La2PtAu in Amm2
functional: revTPSS
mean density of states in a window of roughly ±0.2 eV centred on E_F: 0.815 states/eV per atom
average band velocity magnitude at E_F: 4.526 10⁵ m/s

AgNaSe in No. 194
functional: N12-SX
calculated smallest direct gap: 0.578 eV

Mg3AuAl3Si2 in P-62m
functional: r2SCAN
volumetric mass density: 4.282 g/cm^3
mean nearest-neighbour (NN) spacing: 2.623 angstrom
unit cell dimension a: 6.683 angstrom
unit-cell edge length c: 4.081 angstrom
Au-site bond length averaged over the 9 nearest neighbours: 2.677 angstrom

S5SeZr3 in No. 146
functional: BEEF-vdW
average volume per atom: 25.3 Å³ per atom